Within rev-vdW-DF2, h-BN (-0.8% uniaxial strain along [1-100]) is found to have a frequency of the lowest Γ-point optical mode (negative values denote imaginary frequencies) of 36.27 cm-1.

Eu₂Mo₃Re [P6₃/mmc, hexagonal] was studied in PBE+U, where its a equals 5.631 Å and its c equals 8.858 Å.

Within PBEsol, Co₉Ag₂Cu [Pm, monoclinic] is found to have a magnetization M of 1.20 Bohr magnetons per atom.

MgHg₄S₄Se [R3m, rhombohedral] was studied in PET-OMat-S (machine-learned potential), where its atomic volume equals 26.9 A^3/atom.

GeSi₁₁ [C2, monoclinic] (+1.5% shear strain between [100] and [010]) was studied in r2SCAN, where its mean nearest-neighbour distance equals 2.352 Å, its smallest first-neighbour distance of germanium equals 2.389 Å and its distance from Ge to its farthest first-shell neighbor equals 2.404 Å.

Within r2SCAN+rVV10, Sn₃Si₅ [Cm, monoclinic] (remark: doubtful: it includes the strain energy of another functional's geometry) is found to have an E_f of 0.20 eV per atom.

Within PET-OMat-S (machine-learned potential), Pb₂SeTe [P3m1, trigonal] is found to have a frequency of the lowest Γ-point optical mode (negative values denote imaginary frequencies) of 29.37 cm-1.

δ′-NbN [P6₃/mmc, hexagonal] (+2% uniaxial strain along [0001]) was studied in PBE (remark: without LO-TO splitting), where its top zone-centre optical mode equals 617 cm-1.

AuGaS2 [P3m1] was studied in PBE+D3(BJ), where its N(E) within ~0.2 eV of EF equals 0.496 states/eV per atom.

Ta₃Co₈Al [C2/m, monoclinic] was studied in PET-OMat-S (machine-learned potential), where its atomic volume equals 12.3 A^3/atom.

LaPdInO₄ [I4mm, tetragonal] was studied in PBE, where its atomic volume equals 13.8 A^3/atom.

Within HSE06, a two-dimensional structure of TiMoSeTe₃ (on the lattice of WMoSeTe3) (remark: doubtful: this k-mesh is coarse for a metal) is found to have a work function Φ of 5.09 eV.